interstitially incorporated Tl in amorphous Si$_{3}$N$_{4}$, Fermi level in the centre of the gap; DD-PBE0 on r²SCAN geometries (remark: not checked against measurements; a learned potential made the glass; the guest binds to a flaw of the glass in some cells); equilibrium charge state 1 e
extra Ga atom in borosilicate glass with four B to 15 Si, Fermi level in the centre of the gap; PBEsol on r²SCAN geometries (remark: not checked against measurements; the glass is a bond-switching model); equilibrium charge state 1 e
an extra Na atom in amorphous Al2SiO5, Fermi level at mid-gap; DD-PBE0 on r²SCAN geometries (remark: not checked against measurements; a learned potential made the glass); equilibrium charge state 1 e
interstitially incorporated Li in amorphous ZrSiO$_{4}$, Fermi level in the centre of the gap; HSE06 on r²SCAN geometries (remark: not checked against measurements; a learned potential made the glass); equilibrium charge state 1 e